First-principles data

compound  space group  case  method  remark  result
orthorhombic La₄TiZrO₁₀  No. 38  -  rSCAN  doubtful: it includes the strain energy of another functional's geometry  enthalpy of formation -3.65 eV/atom
triclinic N  No. 2  [010] axis strained uniaxially by +0.75%  GAM  doubtful  mh* (harmonic average over directions) 5.147 m₀